Computed values

Nb2BC (Cmcm) by DFT (PBE) => E$_{form}$ -0.67 eV per atom
H5IO3 (Pna21) by r2SCAN+D4 => E$_{form}$ -0.86 eV per atom
ordered Mg$_{0.25}$Hg$_{0.75}$ (Imm2) by DFT (r2SCAN) => E$_{form}$ -0.08 eV per atom
KZnPS$_{4}$ (I222) by r2SCAN+rVV10 => E$_{form}$ -0.84 eV per atom